Computed values

compound	space group	theory	remark	result
Ca2AgSi3	Fmmm	HSE06 + SOC	-	intrinsic carrier density at room temperature 7.7e+20 cm^-3; intrinsic carrier density at 600 K 7.8e+20 cm^-3; intrinsic carrier density at 900 K 8.1e+20 cm^-3
HgKSb	P63/mmc, hexagonal	HSE06 + SOC	-	intrinsic carrier density at room temperature 5.2e+16 cm^-3; intrinsic carrier density at 600 K 2e+18 cm^-3; intrinsic carrier density at 900 K 8.8e+18 cm^-3
NiZrSi	Pnma, orthorhombic	r2SCAN + SOC	The undoped crystal's own electrons and holes change the coefficient by 10 μV/K or more up to 10²¹ per cm³ at 300 K, up to 10²¹ at 600 K and up to 10²¹ at 900 K, and the second set's often at heavier doping and lower temperature too. Those values, of which some even have their sign reversed, hang on the overlap, and on giving electrons and holes the same relaxation time. HSE06 gives these bands no gap	intrinsic carrier density at room temperature 2.6e+20 cm^-3; intrinsic carrier density at 600 K 4.7e+20 cm^-3; intrinsic carrier density at 900 K 8.5e+20 cm^-3
In2CaBa2As4	C2/m, monoclinic	HSE06 + SOC	-	intrinsic carrier density at 600 K 4e+16 cm^-3; intrinsic carrier density at 900 K 9.6e+17 cm^-3
AgBi2InS5	Cmc21	r2SCAN + SOC	The undoped crystal's own electrons and holes change the coefficient by 10 μV/K or more up to 10¹⁸ per cm³ at 900 K, and the second set's often at heavier doping and lower temperature too. Those values hang on the gap, and on giving electrons and holes the same relaxation time. r2SCAN usually makes a gap too narrow. HSE06 gives these bands a gap of 1.51 eV	intrinsic carrier density at 600 K 9.3e+15 cm^-3; intrinsic carrier density at 900 K 4.7e+17 cm^-3
HgCu2GeTe2Se2	C2, monoclinic	r2SCAN + SOC	The undoped crystal's own electrons and holes change the coefficient by 10 μV/K or more up to 10¹⁹ per cm³ at 300 K, up to 10²⁰ at 600 K and up to 10²⁰ at 900 K, and the second set's often at heavier doping and lower temperature too. Those values, of which some even have their sign reversed, hang on the overlap, and on giving electrons and holes the same relaxation time. r2SCAN can close a real gap. HSE06 gives these bands a gap of 0.34 eV	intrinsic carrier density at room temperature 7.2e+18 cm^-3; intrinsic carrier density at 600 K 2.1e+19 cm^-3; intrinsic carrier density at 900 K 4.6e+19 cm^-3
ZnHg2Se3	Cc, monoclinic	HSE06 + SOC	-	intrinsic carrier density at room temperature 2.1e+14 cm^-3; intrinsic carrier density at 600 K 7.3e+16 cm^-3; intrinsic carrier density at 900 K 7.1e+17 cm^-3
Ag2HgGeTe2S2	Fmm2	HSE06 + SOC	-	intrinsic carrier density at room temperature 1.3e+15 cm^-3; intrinsic carrier density at 600 K 2.8e+17 cm^-3; intrinsic carrier density at 900 K 2.4e+18 cm^-3
ordered Mg0.25Cd0.75Te	Amm2, orthorhombic	r2SCAN + SOC	-	intrinsic carrier density at 900 K 5.5e+15 cm^-3
PbBi4Te7	P-3m1	r2SCAN + SOC	The undoped crystal's own electrons and holes change the coefficient by 10 μV/K or more up to 10¹⁹ per cm³ at 300 K, up to 10²⁰ at 600 K and up to 10²⁰ at 900 K, and the second set's often at heavier doping and lower temperature too. Those values, of which some even have their sign reversed, hang on the gap, and on giving electrons and holes the same relaxation time. r2SCAN usually makes a gap too narrow. HSE06 gives these bands a gap of 0.07 eV	intrinsic carrier density at room temperature 2.1e+18 cm^-3; intrinsic carrier density at 600 K 1.5e+19 cm^-3; intrinsic carrier density at 900 K 3.9e+19 cm^-3
ordered CdTe0.75Se0.25	Pmm2, orthorhombic	r2SCAN + SOC	The undoped crystal's own electrons and holes change the coefficient by 10 μV/K or more up to 10¹⁸ per cm³ at 900 K, and the second set's often at heavier doping and lower temperature too. Those values hang on the gap, and on giving electrons and holes the same relaxation time. r2SCAN usually makes a gap too narrow. HSE06 gives these bands a gap of 1.16 eV	intrinsic carrier density at 600 K 3.5e+15 cm^-3; intrinsic carrier density at 900 K 1.1e+17 cm^-3
ordered CuTe0.5Se1.5	Cc, monoclinic	HSE06 + SOC	-	intrinsic carrier density at 600 K 6e+15 cm^-3; intrinsic carrier density at 900 K 3.6e+17 cm^-3
IrSb2	P21/c	HSE06 + SOC	-	intrinsic carrier density at 600 K 6.1e+16 cm^-3; intrinsic carrier density at 900 K 1.7e+18 cm^-3
Pt3ZnO6	Cmmm, orthorhombic	HSE06 + SOC	-	intrinsic carrier density at 600 K 5.2e+15 cm^-3; intrinsic carrier density at 900 K 4.1e+17 cm^-3
Ga2SrTe4	Cccm, orthorhombic	r2SCAN + SOC	The undoped crystal's own electrons and holes change the coefficient by 10 μV/K or more up to 10¹⁸ per cm³ at 600 K and up to 10¹⁹ at 900 K, and the second set's often at heavier doping and lower temperature too. Those values, of which some even have their sign reversed, hang on the gap, and on giving electrons and holes the same relaxation time. r2SCAN usually makes a gap too narrow. HSE06 gives these bands a gap of 0.85 eV	intrinsic carrier density at room temperature 3.4e+14 cm^-3; intrinsic carrier density at 600 K 1.8e+17 cm^-3; intrinsic carrier density at 900 K 2e+18 cm^-3
Ga5AgTe8	C2, monoclinic	HSE06 + SOC	-	intrinsic carrier density at room temperature 6.7e+13 cm^-3; intrinsic carrier density at 600 K 6e+16 cm^-3; intrinsic carrier density at 900 K 9e+17 cm^-3